DFT results

am-InGaZnO4 with a surface OH concentration of 6.9 per nm², C atom (in C5H8InO3; bonded to H and 2 C) of the adsorbed product of the step O-In(acac)2* + H2O → O-In(OH)(acac)* + Hacac (earlier: In(acac)3 binds at O-H and loses acac as Hacac), surface coverage 0.86 nm⁻² / r2SCAN+rVV10 (remark: one small patch, and a learned potential made the glass; the surface is metastable, as it has a lower form; the product may have lower forms) / bond distance R(C–C) 1.40 Å / vertical distance above the highest heavy atom of the adsorbate-free surface 2.5 Å